Computed values

A Be–H defect pair (Be_Si–H_i) in 4H-carborundum (4H polytype, charge -1, nearly C3v symmetry, local vibrational mode: the 2nd highest of 4, mostly of atoms other than the defect's H and Be, in a phonon gap) was studied in r2SCAN meta-GGA, where its share of the mode's kinetic energy (on a C 1.80 Å from the defect's Be) equals 0.22, its share of the mode's kinetic energy (on a C 1.79 Å from the defect's Be, the higher in share of 2 such) equals 0.21 and its share of the mode's kinetic energy (on a C 1.79 Å from the defect's Be, the lower in share of 2 such) equals 0.18.
Within r2SCAN meta-GGA, a Li-for-Ga substitution (Li_Ga) in hexagonal gallium mononitride (charge 0, Cs but nearly C3v symmetry, local vibrational mode: the 4th highest of 5, in a phonon gap) is found to have a share of the mode's kinetic energy (on the defect's Li) of 0.38, a share of the mode's kinetic energy (on an N 1.95 Å from the defect's Li) of 0.17, a share of the mode's kinetic energy (on an N 2.10 Å from the defect's Li) of 0.09, a share of the mode's kinetic energy (on a nearby Ga, the higher in share of 2 such) of 0.08, a share of the mode's kinetic energy (on a nearby Ga, the lower in share of 2 such) of 0.07 and a share of the mode's kinetic energy (on an N 2.16 Å from the defect's Li) of 0.03.
A Te–N defect pair (Te_Si–N_i) in c-elemental silicon (charge +1, Cs symmetry, local vibrational mode: the highest of 3) was studied in r2SCAN meta-GGA, where its share of the mode's kinetic energy (on the defect's N) equals 0.81, its share of the mode's kinetic energy (on a Si 1.71 Å from the defect's N) equals 0.08, its share of the mode's kinetic energy (on a Si 1.74 Å from the defect's N) equals 0.07, its share of the mode's kinetic energy (on a Si 1.76 Å from the defect's N) equals 0.04 and its angle of the motion from a ⟨111⟩ direction (for the defect's N) equals 9 degrees.
Within r2SCAN meta-GGA, a C–H defect pair (C_Si–H_i) in α-quartz silicon(IV) oxide (charge -1, C1 symmetry, local vibrational mode: the highest of 6, mainly a stretch of C-H) is found to have a share of the mode's kinetic energy (on the defect's H) of 0.90, a share of the mode's kinetic energy (on the defect's C) of 0.10 and an angle of the motion from the c axis (for the defect's H) of 42 degrees.
Within r2SCAN meta-GGA, a B–C defect pair (B_Si–C_Si) in beta-trisilicon tetranitride (charge +1, Cs symmetry, local vibrational mode: the highest of 4 found about its light atoms, mainly a stretch of N-C) (remark: further local modes may be missing) is found to have a share of the mode's kinetic energy (on the defect's C) of 0.63, a share of the mode's kinetic energy (on an N 1.38 Å from the defect's C) of 0.22, a share of the mode's kinetic energy (on an N 1.40 Å from the defect's C, the higher in share of 2 such) of 0.03, a share of the mode's kinetic energy (on an N 1.40 Å from the defect's C, the lower in share of 2 such) of 0.03 and an angle of the motion from the c axis (for the defect's C) of 89 degrees.
Within r2SCAN meta-GGA, a C–H defect pair (C_O–H_i) in monoclinic zirconium(IV) oxide (charge +3, at a 3-fold site of O, C1 symmetry, local vibrational mode: the highest of 5, mainly a stretch of C-H) is found to have a share of the mode's kinetic energy (on the defect's H) of 0.93 and a share of the mode's kinetic energy (on the defect's C) of 0.07.
A B–H defect pair (B_Ge–H_i) in zinc-blende SiGe (F-43m, cubic) (an ordered alloy, charge 0, C3v symmetry, local vibrational mode: the 3rd highest of 6) was studied in r2SCAN meta-GGA, where its share of the mode's kinetic energy (on the defect's B) equals 0.77, its share of the mode's kinetic energy (on a Si 1.63 Å from the defect's H) equals 0.09, its share of the mode's kinetic energy (on a Si 2.08 Å from the defect's B, the highest in share of 3 such) equals 0.04, its share of the mode's kinetic energy (on a Si 2.08 Å from the defect's B, the 2nd highest in share of 3 such) equals 0.04, its share of the mode's kinetic energy (on a Si 2.08 Å from the defect's B, the 3rd highest in share of 3 such) equals 0.04 and its angle of the motion from a ⟨111⟩ direction (for the defect's B) equals 0 degrees.
Within r2SCAN meta-GGA, a Cu–H defect pair (Cu_Zn–H_i) in wurtzite zinc monoxide (charge 0, Cs symmetry, local vibrational mode: the 3rd highest of 4, a bend or wag of H across its bond to O) is found to have a share of the mode's kinetic energy (on the defect's H) of 0.89, a share of the mode's kinetic energy (on an O 0.99 Å from the defect's H) of 0.08 and an angle of the motion from the c axis (for the defect's H) of 25 degrees.
Within r2SCAN meta-GGA, an Al–H defect pair (Al_Zr–H_i) in hafnium zirconate (Pc, monoclinic) (polar orthorhombic phase, Hf and Zr in alternate (001) planes, charge -2, C1 symmetry, local vibrational mode: the 2nd highest of 3) is found to have a share of the mode's kinetic energy (on the defect's H) of 0.93, a share of the mode's kinetic energy (on an O 2.26 Å from the defect's H) of 0.03 and a share of the mode's kinetic energy (on an O 2.29 Å from the defect's H) of 0.03.
An O–O defect pair (O_i–O_i) in indium gallium zinc oxide (P2/m, monoclinic) (Ga and Zn ordered in rows, charge -2, C1 symmetry, local vibrational mode: the 2nd highest of 2) was studied in r2SCAN meta-GGA (remark: the structure may be metastable in r2SCAN; may depend on the cell's size and k-points), where its share of the mode's kinetic energy (on the defect's O nearest to Ga) equals 0.71, its share of the mode's kinetic energy (on a nearby O, the higher in share of 2 such) equals 0.07, its share of the mode's kinetic energy (on a nearby O, the lower in share of 2 such) equals 0.07 and its share of the mode's kinetic energy (on a Ga 1.84 Å from the defect's O) equals 0.03.
Within r2SCAN meta-GGA, a C–Cl defect pair (C_Al–Cl_O) in alpha-aluminum(III) oxide (R-3c, rhombohedral) (charge +2, C1 symmetry, local vibrational mode: the 2nd highest of 3) is found to have a share of the mode's kinetic energy (on the defect's C) of 0.74, a share of the mode's kinetic energy (on an O 1.29 Å from the defect's C, the higher in share of 2 such) of 0.12, a share of the mode's kinetic energy (on an O 1.29 Å from the defect's C, the lower in share of 2 such) of 0.12 and an angle of the motion from the c axis (for the defect's C) of 90 degrees.
Within r2SCAN meta-GGA, a N–N defect pair (N_i–N_i) in monoclinic hafnium(IV) oxide (P2_1/c, monoclinic) (charge 0, C1 symmetry, local vibrational mode: the only one, mainly a stretch of N-N) is found to have a share of the mode's kinetic energy (on the other of the defect's two N) of 0.50 and a share of the mode's kinetic energy (on one of the defect's two N) of 0.50.
Within r2SCAN meta-GGA, a vacancy–H defect pair (Va_In–H_i) in bixbyite diindium trioxide (charge -2, C1 symmetry, local vibrational mode: the 3rd highest of 3, a bend or wag of H across its bond to O) is found to have a share of the mode's kinetic energy (on the defect's H) of 0.84, a share of the mode's kinetic energy (on an O 0.99 Å from the defect's H) of 0.11, a share of the mode's kinetic energy (on a nearby O) of 0.03 and an angle of the motion from a ⟨100⟩ direction (for the defect's H) of 21 degrees.